Computed values

ordered Mn<sub>3</sub>Ge<sub>0.5</sub>Si<sub>0.5</sub> (space group P4/mmm), neutral Mn vacancy (V<sub>Mn</sub>) (next to 4 Ge and 8 Mn), 32-atom host supercell, chemical potentials taken from the elemental phases
functional: DFT-PBEsol
E<sub>form</sub>: 1.55 eV

wurtzite-stannite Li<sub>2</sub>CdGeS<sub>4</sub>, neutral Cd vacancy (V<sub>Cd</sub>), 32-atom host supercell
functional: DFT-PBEsol
net magnetic moment of the simulation cell (spin only): 2 μB
maximum local spin moment: 0.481 μB

Ca<sub>4</sub>PdN<sub>2</sub> (space group Cmcm), Ba substitutional on Ca (Ba<sub>Ca</sub>) (4-fold site), substitution level 1/16
functional: TM
calculated maximum gap around the Fermi energy: 0.448 eV
calculated HOMO-LUMO gap: 0.448 eV

Pt<sub>5</sub>TlP (space group P4/mmm), neutral Tl on the P site (Tl<sub>P</sub>), 28-atom host supercell, chemical potentials taken from the elemental phases
functional: DFT (r2SCAN)
E<sub>form</sub>: 3.31 eV